{"compound": "HZO (HfZrO4)", "space_group": "#7", "system": "La on the Zr site adjacent to the H interstitial, polar orthorhombic phase, Hf and Zr in alternate (001) planes, charge -1, spin 1/2, about C1 symmetry, nucleus: Hf with 7 O at 2.06 to 2.23 Å, 3.37 Å from the atom with the most spin", "method": "DD-PBE0 on HSE06 geometries", "remark": "hardly checked against measurements for such a metal; this charge is never the stable one; the isotropic part lacks core polarization", "isotropic hyperfine coupling constant of ¹⁷⁷Hf [MHz]": 22.9, "axial part (A∥ − A_iso)/2 of the ¹⁷⁷Hf hyperfine tensor [MHz]": -0.89}
{"compound": "m-hafnium oxide", "system": "Ba on the Hf site adjacent to Ba on the Hf site, charge -1, spin 1/2, about C1 symmetry, nucleus: Hf with 8 O at 2.12 to 2.32 Å, 2.32 Å from the atom with the most spin", "method": "HSE06", "remark": "this charge is never the stable one; the isotropic part lacks core polarization", "isotropic hyperfine coupling constant of ¹⁷⁷Hf [MHz]": -15.7, "axial part (A∥ − A_iso)/2 of the ¹⁷⁷Hf hyperfine tensor [MHz]": -0.71}
{"compound": "HfSiO4", "space_group": "I41/amd", "system": "F on O's site next to a vacancy of Hf, charge 0, spin 1/2, about C1 symmetry, nucleus: Hf with 8 O at 2.11 to 2.27 Å, 4.59 Å from the atom with the most spin", "method": "HSE06", "remark": "this charge is never the stable one; the isotropic part lacks core polarization", "isotropic hyperfine coupling constant of ¹⁷⁷Hf [MHz]": -1.36, "axial part (A∥ − A_iso)/2 of the ¹⁷⁷Hf hyperfine tensor [MHz]": -0.05}